an O vacancy with added Cl near the interface of amorphous Al2O3 on ZnO(11-20), 0.5 Å into the amorphous Al2O3 from interface 1
functional: HSE06
remark: one site in one model; shallow levels aren't counted
lowest-energy charge state over the entire ZnO bandgap: 1 e